1. Si(110), with one H on each top Si atom, reaction Si2H6 → SiH2(SiH3)* + H* (opening one of the surface's Si-Si bonds), 1.25 nm² cell: r²SCAN+rVV10 length of the new Si-Si bond in the product 2.36 Å, H–Si bond length of the newly formed bond in the product 1.49 Å